Computed values

orthorhombic Sr4Pt3Ga (Pmm2, #25) was studied in r2SCAN, where its a-axis lattice constant equals 4.391 angstrom, its unit-cell edge length b equals 4.444 angstrom and its lattice parameter c equals 11.37 angstrom.